ωB97M-V//r2SCAN+rVV10 predicts that the reaction O-Mo(NtBu)2(NMe2)* + H2O → O-Mo(NtBu)(NHtBu)(NMe2)(OH)* (addition across a double bond; following O-H* + Mo(NtBu)2(NMe2)2 → O-Mo(NtBu)2(NMe2)* + HNMe2; the grafted Mo is bonded to one O of the surface) on hydroxylated α-cristobalite SiO2(101) with 4.9 single silanols per nm² (1.63 nm² simulation cell) (remark: not checked against measurements) has an energy barrier measured from the adsorbed state of 0.67 eV, a transition state energy with respect to the isolated reactants of 0.01 eV and an activation energy of the reverse reaction of 0.48 eV.

HSE06 on r2SCAN geometries predicts that CuI (space group F-43m) (in shear on (111) along [11-2], other stresses relaxed) (remark: the same calculation in r2SCAN missed its lab check; another distortion may set in much earlier) has an ideal shear strength τ_max (estimated at the strain where the r2SCAN stress peaks) of 2.21 GPa.

LAK predicts that the Mg_Hf substitutional defect in an Ru(0001)/amorphous HfO2/Ru(0001) metal-insulator-metal stack (interface #1, 2.9 Å from the electrode's outermost atomic layer, first shell of 5 O and 3 Ru, 10.5×10¹³/cm²) (remark: one site in one model) has a Bader electrons gained by the electrode from the defect of -0.82 and a net Bader charge of the Mg atom of 1.75 e.

HSE06 gives interstitial hydrogen close to the interface between pseudomorphic In0.5Ga0.5As and InP(001) (7.0 Å into the InP from interface 1, bonded to 1 P at charge +1, bonded to 1 In at charge -1, Fermi level at the VBM of In0.5Ga0.5As, against H2 molecules) (remark: one site in one model; not checked against measurements) a defect formation energy in charge state 0 of 1.73 eV.

HSE06 ΔSCF on r2SCAN+rVV10 geometries predicts that a C atom (bonded to 3 H and N; one of 8 alike) of intact adsorbed Hf(NMe2)4 on clean (100) surface of MgO (surface coverage 0.71 nm⁻²) (remark: not checked against measurements) has a C 1s CLS referenced to C bonded to 3 H and N in free Hf(NMe2)4, average of 8 like atoms of -0.91 eV.

optB88-vdW//rev-vdW-DF2 predicts that the reaction Ir(MeCp)(cod)* → Ir(cyclo[C(CH2)CHCHCHCH])(cod)* + H* on Ir(211) precovered with 7.7 NH per nm² (1.82 nm² cell, cod: 1,5-cyclooctadiene) (remark: the same calculation in rev-vdW-DF2 missed its lab check on clean surfaces' barriers; it binds differently on the clean surface) has a ΔETS relative to the clean surface (gas-phase reference for both) of 3.86 eV.

rev-vdW-DF2//r2SCAN+rVV10 predicts that the etch step (*Ge)GeF3 + *Ge-F → *Ge + *Ge + GeF4(g) (GeF4 leaving, with a neighbour's F; once the site has reacted with 2 F2) on Ge(110), with one F on each top Ge atom (1.36 nm² cell) (remark: not checked against measurements; the atom is taken from another neighbour than the equation's) has a reaction energy (to the separated products, at the best site found) of -0.10 eV.

r2SCAN with a full core hole gives an O atom (of a hydroxyl; neighbours Zn at 1.99 Å (which has 4 O), Zn at 2.00 Å (5 O), Zn at 2.07 Å (5 O); H at 1.008 Å; 1.01 Å from the defect) at interstitial H (charge +1; as a hydroxyl; nearest metals Zn at 2.4 Å, Zn at 2.5 Å, Zn at 2.5 Å, Zn at 2.6 Å and Zn at 2.8 Å) in Ga-Zn-O in the amorphous phase (Ga:Zn at. ratio 1:5) (remark: such values missed their lab check; a learned potential made the glass; includes a lasting rearrangement of the glass) an O K-edge onset energy relative to that of the same atom in the defect-free cell of 1.75 eV and a ΔE_centroid (O K-edge XAS, relative to the same atom without the defect) of 1.32 eV.

r2SCAN+rVV10 gives Ca-doped layered hexagonal ZnO (25% of cation sites, layers held flat) (εxx = εyy = 0% referred to the wurtzite phase's (0001) plane, one SQS realization, Zn36Ca12O48) a mean Bader charge on Zn atoms of 1.28 e, a mean Bader charge on Ca atoms of 1.52 e and a mean Bader charge on O atoms of -1.34 e.

r²SCAN gives a freestanding (110) thin film (t = 0.57 nm) of tetragonal Al2 Cu1 (space group I4/mcm, no. 140) (5 atomic layers, Al termination on both faces, as-cut d12 = 1.35 Å to the subsurface Al layer, ordered Cl overlayer on the top face, coverage 4.9 atoms nm⁻², T = 300 K, I ∥ [001]) (remark: not checked against measurements) a ballistic Landauer conductance per unit width at μ − EF = +0.2 eV of 3.03 G₀/nm.

r2SCAN-D4//ωB97X-D3(BJ) predicts that gaseous Mo(PMe3) (name: (trimethylphosphine)molybdenum) (remark: not checked against measurements; a ground state's spin is unsure) has an adiabatic electron affinity (anion is a weakly bound complex of fragments) of 0.08 eV.

r2SCAN+rVV10 predicts that Hf(NEtMe)4 adsorbed on bare Ta(110) (adsorbed as the whole molecule, 0.81 per square nanometre) has a Q_Bader(adsorbate), net of -0.69 e and a change in work function on adsorption (ΔΦ) of -1.98 eV.

harmonic transition-state theory on RPBE//rev-vdW-DF2 gives the reaction Co(tmeda)(C2H5)Cl* → Co(tmeda)Cl* + C2H5* on Co(0001) (tmeda: tetramethylethylenediamine) (remark: the path may rise further; the barrier may be far too high, as the path may not begin at the reactant's lowest pose; only an estimate, as no saddle converged) a decadic logarithm of the forward rate coefficient in s⁻¹ at 200 °C of -5.4, a decadic logarithm of the forward rate coefficient in s⁻¹ at 300 °C of -2.5 and a decadic logarithm of the forward rate coefficient in s⁻¹ at 400 °C of -0.4.

r²SCAN predicts that In2O3 (amorphous) (pristine) (remark: such values missed their lab check; a learned potential made the glass) has an average magnitude of the ¹⁷O quadrupole coupling constant C_Q (mean of 7 melt-quenched structures) of 3.08 MHz, a smallest site-averaged ¹⁷O C_Q magnitude among 7 quenched models of 2.92 MHz, a maximum over 7 quenched structures of the average absolute quadrupolar coupling C_Q for ¹⁷O of 3.32 MHz and a 1σ of the mean absolute ¹⁷O C_Q over 7 quenched samples of 0.14 MHz.

r2SCAN+rVV10 predicts that the reaction Al-N + H2 → Al-H + H-N of one molecule with one Al-N bond in amorphous phase of Al3O3N (reaction at Al having 2 Al–O and 2 Al–N bonds, cleaving a representative 1.85 Å bond to N that is 4-fold coordinated by Al at 85°, 107° and 125° to the cleaved bond) (remark: a learned potential made the glass; other bonds change too; the attacked bond doesn't fully break) has a ZPE correction to the TS energy (relative to the gas-phase molecule and the empty glass) of 0.14 eV and a change in zero-point energy on reaction (from the free molecule and the empty glass) of 0.26 eV.

r2SCAN+rVV10//rev-vdW-DF2 gives SiH3N(CH3)2* → N(CH3)2* + SiH3* on silicon-terminated C54-TiSi2(111) with 4.4 preadsorbed CH3CH(CH3)O/nm² (periodic surface cell of 1.36 square nanometres) (remark: the same calculation in rev-vdW-DF2 missed its lab check on clean surfaces' barriers; the surface itself rearranges; the layer rearranges into a lower form than its reference; an adsorbed state may be short-lived; it may split as it lands; the layer has a lower arrangement that the search missed; counts from the reactant's rearranged layer; the top may be too high, as its layer is in a higher form than the reactant's; the search may have missed a lower arrangement of the layer) an activation energy from the adsorbed reactant of 2.97 eV.